DFT results

At the LAK on r²SCAN geometries level, a Ga atom (with a share of the trapped electrons; neighbours O at 1.98, 1.99 and 2.20 Å; nearest metal Ga at 2.96 Å; 1.98 Å from the defect) at interstitial H (charge -1; as a hydroxyl; nearest metals Ga at 2.0 Å, Ga at 2.5 Å, Ga at 2.5 Å, Ga at 3.1 Å and Ga at 3.7 Å) in amorphous Ga2O3 (remark: such values missed their lab check; a learned potential made the glass; metals trap two of the electrons, and in HSE06 such forms are almost never as stable as charge +1) shows a C_Q(⁷¹Ga) of 33.4 MHz and an EFG asymmetry parameter η of 0.83. According to r2SCAN, an O atom (bonded to 1 In and 2 Ga; 3.90 Å from the defect) at interstitial H (charge -1; as a hydroxyl; nearest metals Ga at 2.4 Å, Ga at 2.5 Å, Ga at 2.5 Å, Ga at 2.7 Å and In at 3.3 Å) in amorphous InGaZnO_x (In/Ga/Zn molar ratio 1/3/2) (remark: not checked against measurements; a learned potential made the glass; it may ionize in a larger cell; metals trap two of the electrons, and in HSE06 such forms are almost never as stable as charge +1; without the cell's charged background, about 0.2 eV higher per unit of positive charge; with the core hole its sign may differ) has an initial-state O 1s binding energy relative to the average for oxygen in the defect-free film of -0.30 eV and a defect-induced initial-state shift in the O 1s binding energy of the same atom of -0.28 eV. At the r2SCAN level, an In atom (bonded to 5 O; 3.51 Å from the defect) at an O vacancy (charge +2; the missing O was bonded to 1 Ga and 2 Zn; nearest metals Zn at 2.0 Å, Ga at 2.1 Å, Zn at 2.3 Å, In at 3.5 Å and Ga at 3.6 Å) in amorphous InGaZnO_x (In/Ga/Zn molar ratio 4/2/3) (remark: such values missed their lab check, which had only other elements; a learned potential made the glass) shows a nuclear quadrupole interaction constant C_Q(¹¹⁵In) of 153 MHz and an EFG asymmetry parameter η of 0.44. According to HSE06 on r²SCAN geometries, an O atom (neighbours Ga at 1.88 Å (which has 4 O), Ga at 1.90 Å (5 O), Zn at 2.03 Å (5 O); H at 2.10 Å; 2.1 Å from the defect) at interstitial H (charge 0; as H on metal; nearest metals Zn at 1.7 Å, Ga at 1.9 Å, In at 2.9 Å, Ga at 3.1 Å and In at 3.1 Å) in amorphous InGaZnO_x (In/Ga/Zn molar ratio 2/2/1) (remark: a learned potential made the glass; the structure isn't a minimum in HSE06; this form is never the stable one in HSE06) has a s-channel spin population in the atom's projector augmented-wave sphere of 0.007 electrons and a p-electron spin moment of the atom within its PAW sphere of 0.144 electrons. At the r²SCAN+rVV10 level, tetragonal P42/nmc ZrO2 with Sr substituting 6.25% of the cation sites and charge-compensating vacancies on 3.12% of the O sites (εxx = εyy = 0% referred to the polar phase's (111) plane, this phase's own lowest-energy orientation, one SQS realization, Zr30Sr2O62) shows a mean Bader charge on Sr atoms of 1.59 e, a mean Bader charge on Zr atoms of 2.69 e and a mean Bader charge on O atoms of -1.35 e. At the r²SCAN with spin–orbit coupling level, Co6ZrGe6 (space group P6/mmm) (r2SCAN-optimized geometry) shows a ballistic-limit conductance per cross-sectional area, current crossing the (0001) plane of 0.753 ×10¹⁵ S/m², a ballistic-limit conductance per cross-sectional area, current crossing the (10-10) plane of 0.306 ×10¹⁵ S/m², a ballistic-limit conductance per cross-sectional area, current crossing the (11-20) plane of 0.310 ×10¹⁵ S/m² and a ballistic-limit conductance per cross-sectional area, current crossing the (10-11) plane of 0.459 ×10¹⁵ S/m². At the r²SCAN on r²SCAN+rVV10 geometries level, the reaction Si-OH + H2 → Si-H + H2O of one molecule with one Si-OH bond in a-SiO2 with OH:Si = 1:6 (Si36O75H6 cell) (single site chosen for low TS energy, bond length: 1.62 Å, attacked Si coordination: 4 O, leaving O coordination: 1 H + 1 Si, bond angle at that O: 114°) (remark: the same calculation in r2SCAN+rVV10 missed its lab check on reaction energies; the glass is a bond-switching model) shows a reaction energy ΔE (from the isolated molecule and bare glass, byproduct released as gas, negative if favorable) of 1.14 eV. According to PBE0-D3(BJ), gaseous [In(OEt)3]2 has a shortest center-to-ligand In-O distance of 1.985 angstrom, a longest In–O distance from central atom to ligand of 2.128 angstrom, an intrinsic atomic orbital charge on the central In of 1.30 e, an atoms-in-molecules (AIM) charge of the central In atom of 1.90 e and a distance between the two central atoms of 3.301 angstrom. At the binary-encounter-Bethe (BEB) theory on Hartree-Fock orbitals with an ωB97M-V threshold level, gaseous Te(OH)(OiPr) (name: hydroxo(isopropoxo)tellurium) (remark: not checked against measurements) shows a rate coefficient for ionization by electron impact (Maxwell–Boltzmann distribution, k_BT_e = 2 eV) of 6e-16 m³/s, a rate coefficient for ionization by electron impact (Maxwell–Boltzmann distribution, k_BT_e = 3 eV) of 3.8e-15 m³/s, a rate coefficient for ionization by electron impact (Maxwell–Boltzmann distribution, k_BT_e = 5 eV) of 2.2e-14 m³/s and a rate coefficient for ionization by electron impact (Maxwell–Boltzmann distribution, k_BT_e = 10 eV) of 1.1e-13 m³/s. According to ωB97M-V//ωB97X-D3(BJ), the gas-phase reaction CoF(CO)⁻ → Co(CO)⁻ + F (remark: not checked against measurements; spin-contaminated) has a 0 K dissociation energy of 6.34 eV. At the r²SCAN + Boltzmann transport with a constant mean free path level, Heusler YPd2Pb (space group Fm-3m) (r2SCAN structure) (remark: this method missed its lab check; the lattice has imaginary phonons at 295 K in one or more functionals) shows a Hall carrier concentration nH at 295 K (from the magnitude of the mean RH) of 2.30 ×10²² cm⁻³ and a Hall mobility at 295 K normalized to a 1 nm mean free path of 2.05 cm²/(V s). At the r²SCAN+rVV10 level, GaMe3 adsorbed on chlorinated monoclinic HfO2(-111), with 2.3 terminal Cl and 6.9 bridging Cl per nm² (non-dissociative adsorption, θ = 0.76 nm⁻²) shows a shortest Ga(adsorbate)-Cl(surface) bond length of 2.81 angstrom and a largest change in gallium-carbon bond length on adsorption of 0.014 angstrom. At the optB88-vdW//rev-vdW-DF2 level, (CH3)2NNH2* → CH3N(CH2)NH2* + H* on EtCp-precovered Ru(0001) (1.9 EtCp/nm²) (cell cross-section 1.59 nm^2) (remark: the same calculation in rev-vdW-DF2 missed its lab check on clean surfaces' barriers; any barrier to entering the layer is left out) shows an Ea,app (from the gas-phase reactant) of -0.42 eV. According to DLPNO-CCSD(T)/CBS//B3LYP-D4 plus ωB97M-V/SMD solvation, aqueous Si-F bond hydrolysis in the halogen-etched Si model cluster Si(SiH3)3-F (associative route in pure H₂O, 3 explicit waters in addition to the reactants) (remark: this method missed its lab check; the change with temperature is unreliable) has a common logarithm of the transition-state theory (TST) rate per bond per second in pure water at 80 °C of -2.9 and a common logarithm of the transition-state theory (TST) rate per bond per second in pure water at 160 °C of -1.7. According to HSE06, a regular Si-Si bond near the interface of SiO2 on Si(001) (model 2) (1.9 Å into the Si from interface 1) (remark: one site in one model; shallow levels aren't counted) has a most stable charge state over the full Si bandgap of 0.00 e. According to scalar-relativistic CCSD(T), a pair of neutral Rh and Ta atoms in vacuum (pair energy minus the sum of the isolated-atom energies, lowest state found) (remark: not checked against measurements) has an interatomic potential energy U(r) at r = 0.4 Å of 7439.0 eV, an interatomic potential energy U(r) at r = 0.45 Å of 5164.1 eV, an interatomic potential energy U(r) at r = 0.5 Å of 3625.2 eV, an interatomic potential energy U(r) at r = 0.6 Å of 1926.6 eV, an interatomic potential energy U(r) at r = 0.7 Å of 1093.3 eV and an interatomic potential energy U(r) at r = 0.9 Å of 369.4 eV. At the transition-state theory on CCSD(T)//PBE0-D3(BJ) level, the gas-phase reaction Zr(NMe2)3(OtBu) → Zr(NMe2)3(OH) + Me2C=CH2 (remark: not checked against measurements) shows a log10 of the first-order rate coefficient at the high-pressure limit, in s⁻¹, at 200 °C of -15.9, a log10 of the first-order rate coefficient at the high-pressure limit, in s⁻¹, at 300 °C of -10.7 and a log10 of the first-order rate coefficient at the high-pressure limit, in s⁻¹, at 400 °C of -7.0. At the rev-vdW-DF2 level, a single N adatom on bare θ-TaN(0001), ending in Ta shows an adatom–Ta bond length (shortest) at the lowest-barrier diffusion transition state of 1.93 angstrom, a height above the topmost atom of the clean surface at the saddle point of the lowest-barrier hop of 1.06 angstrom, an atoms-in-molecules (AIM) charge at the saddle point of the minimum-barrier hop of -1.47 e and an adatom local spin magnetic moment, magnitude, by Hirshfeld analysis at the saddle of the minimum-barrier hop of 0.00 μB. According to rev-vdW-DF2, CH3OH adsorbed on N/Ti-terminated TiN(100) (remark: this method missed its lab check on binding energies) has a harmonic Gibbs free energy of adsorption at 10 Pa and 200 °C of 0.48 eV, a harmonic Gibbs free energy of adsorption at 10 Pa and 300 °C of 0.72 eV and a harmonic Gibbs free energy of adsorption at 10 Pa and 400 °C of 0.95 eV. At the B2GP-PLYP-D3(BJ)//ωB97X-D3(BJ) level, gas-phase negative ion formation via e⁻ + ScO(OH) → Sc(OH) + O⁻ (remark: not checked against measurements) shows a thermochemical threshold at 0 K of 5.34 eV. At the PBE0-D3(BJ)/SMD//B3LYP-D4 level, the aqueous reaction H2O + GeF3(OSiH3) → SiH3(OH) + GeF3(OH) (undissociated molecules at 1 mol/L in pure water, no explicit solvent) (remark: checked against only a few measurements) shows a Gibbs free energy of reaction at 25 °C of -8.0 kJ/mol. According to LAK on r²SCAN geometries, an O atom (bonded to 1 In and 3 Zn; 2.96 Å from the defect) at an O vacancy holding one H (charge -1; as H on metal; the missing O was bonded to 1 In and 3 Zn; nearest metals Zn at 1.8 Å, Zn at 2.1 Å, In at 2.2 Å, Zn at 2.4 Å and Zn at 3.3 Å) in amorphous oxide of In and Zn in the atomic ratio 1:1 (remark: such values missed their lab check; a learned potential made the glass; it may ionize in a larger cell; metals trap two of the electrons, and in HSE06 such forms are almost never as stable as charge +1) has a ¹⁷O QCC (C_Q) of 2.97 MHz. At the ωB97M-V//ωB97X-D3(BJ) level, the dissociative attachment of a free electron to SbOCl3 (gas phase, products SbOCl2⁻ and Cl) (remark: not checked against measurements) shows a thermochemical threshold at 0 K of -1.45 eV. According to HSE06, O on the N site adjacent to a Ga vacancy defect in GaN (lowest-energy configuration for each charge state) (remark: not checked against measurements) has a relaxation volume at charge -2, Fermi level at the top of the valence band of 2.7 Å^3, a relaxation volume for q = -2, EF at the CBM of -9.5 Å^3, a biaxial strain coefficient of the formation energy ((001) plane, tensile strain positive) in charge state -2, Fermi energy at the valence-band maximum of -27 meV/%, a dE_f/dε for uniaxial stress ∥ [100] (ε > 0 in tension, q = -2, EF = E_VBM, min. over orientations) of -13 meV/% and a formation energy change per unit tensile strain under [100] uniaxial stress, highest value over orientations, q = -2, EF at the valence band maximum of -1 meV/%. According to ωB97M-V//ωB97X-D3(BJ), the gas-phase dissociation In(NMe2)3 → In(NMe2)2 + NMe2 (remark: not checked against measurements) has a bond cleavage energy at 0 K of 2.37 eV. At the RPBE//rev-vdW-DF2 level, the dissociation of adsorbed CH3C(CH2)OH into adsorbed CH3C(CH)OH and H on the Al/Co-terminated CoAl(110) surface shows an activation energy from the adsorbed reactant of 0.27 eV and an Ea,app (from the gas-phase reactant) of -0.12 eV. According to optB88-vdW//rev-vdW-DF2, the reaction Mo(N(CH3)2)4* → Mo(N(CH3)2)3* + N(CH3)2* on Mo(110) precovered with 11.4 H per nm² (cell cross-section 1.75 nm^2) (remark: the same calculation in rev-vdW-DF2 missed its lab check on clean surfaces' barriers) has an activation energy from the adsorbed reactant of 0.16 eV, an Ea,app (from the gas-phase reactant) of -2.79 eV and a transition-state destabilization relative to the clean surface, both energies referenced to the gas (positive = less stable) of 1.15 eV. At the rev-vdW-DF2 with HSE06 band edges level, Cl on the O site in polar orthorhombic ZrO2 (at the 4a Wyckoff position, nearest neighbours 3 Zr + 1 O, d_avg = 2.23 Å, Δμi = 0 for all exchanged species, referenced to the pure elements) (remark: not converged with the cell's size; not checked against measurements) shows a midgap formation energy of 3.45 eV and an equilibrium charge state for a mid-gap Fermi level of 1 e. According to r²SCAN-D4/SMD//B3LYP-D4, the aqueous Si(NHSiH3)(OSiH3)(OH)-NHSiH3 + H3PO4 reaction (Si–N cleavage, silicon oxynitride cluster model) (3 additional explicit H₂O, etchant at 1 mol L⁻¹, associative reaction path) (remark: this method missed its lab check; ωB97M-V's Si-N barriers are far below those from measured etch rates) has a free energy of activation ΔG_act (25 °C, max. rise from reactants or any prior minimum) of 43.6 kJ/mol and a log10 of the reaction rate per bond in 1/s from the Eyring equation at 25 °C with 1 M etchant of 5.2. According to ωB97X-D3(BJ), the first-order saddle point on the gas-phase protolysis pathway from SiCl(CH3)3 + HCOOH to Si(CH3)3(OCHO) + HCl (on the singlet potential energy surface) has a length of the Si-Cl bond being cleaved of 2.42 angstrom, a Mayer bond order of the breaking Si–Cl bond of 0.62, a length of the H-O bond being cleaved of 1.03 angstrom, a Mayer bond order of the breaking H–O bond of 0.77, a length of the forming Si–O bond of 2.04 angstrom and a Mayer bond order between the bond-forming Si and O atoms of 0.48. At the B2GP-PLYP-D3(BJ)//ωB97X-D3(BJ) level, the gas-phase dissociative electron attachment e⁻ + Ta(NtBu)F3 → Ta(NtBu)F2⁻ + F (remark: not checked against measurements) shows a thermochemical threshold at 0 K of 5.09 eV. At the HSE06//r²SCAN+rVV10 level, the removal of one surface atom as SiH4(g) on initially bare Si(111), with adatoms and rest atoms (2×2), after adsorbing 5.2 H per nm² (1.53 nm² cell) (remark: not checked against measurements; a rebuilt layer, which a real surface needn't reach; an upper bound) shows a ΔE_removal at the most favorable site found, with any ligands drawn from the surface of 5.28 eV.